When a (0 0 1) slab of AsNbNi (No. 62) (14.4 Å thick) is calculated with SG4 (remark: doubtful: it includes the strain energy of another functional's geometry), the surface formation energy is 2.14 J m-2.